PBE run on WMo₃SeTe₇, two-dimensional crystal, biaxial in-plane strain ε = +1% finished: DOS within ~0.2 eV of EF = 0.259 states/eV per atom
PBEsol run on Pt₃PdGeSi₃ [Pm], [010] axis strained by -3.6%, remaining dimensions unchanged finished: mean nearest-neighbour distance = 2.434 Å, shortest Pt–neighbor distance in the first coordination shell = 2.417 Å, first-shell Pt bond distance (max.) = 2.974 Å
LAK run on PtCoNi₆ [P4/mmm] finished: magnetic moment = 0.89 Bohr magnetons per atom
PET-OMat-S+D3(BJ) (machine-learned potential) run on InAlGa₂As₂Bi₂ [Pm], +3.6% shear deformation between [001] and [010] finished: strain-induced change in total energy = 2.577 meV atom⁻¹, stress in shear = 0.841 GPa
MACE-MPA-0 (machine-learned potential) run on Pb2HfNbO6 [P4mm] finished: bulk modulus B0 = 110 GPa
r²SCAN run on SbNb₂BiO₁₀ [Pm] finished: formation energy from the elements = -1.98 eV per atom
r²SCAN run on Y2ScAlO6 [P4/mmm] finished: ρ = 5.060 g/cm³, mean nearest-neighbour distance = 2.031 Å, a-axis lattice constant = 3.864 Å, unit-cell edge length c = 7.601 Å, average distance from the Y site to its 12 nearest neighbors = 2.718 Å
PET-OMAD-S (machine-learned potential) run on WMoGe₂Si₂ [Amm2], +1% biaxial strain parallel to (001) finished: average volume per atom = 14.3 Å³/atom
r²SCAN run on Cu2InGaTe4 [I-4] finished: average volume per atom = 28.8 Å³/atom
PET-OMat-S+D3(BJ) (machine-learned potential) run on ordered GaAs₀.₇₅P₀.₂₅ [P4̄3m] finished: frequency of the lowest Γ-point optical mode (negative values denote imaginary frequencies) = 66.36 1/cm
LDA run on SrSnO₃ [Pm3̄m], same cell size and shape as BaSnO₃ finished: bulk modulus B0 = 134 GPa
SCAN run on Cu2InAlO4 [P-3m1] (remark: doubtful) finished: hole conductivity effective mass (directional harmonic mean) = 3.193 m_e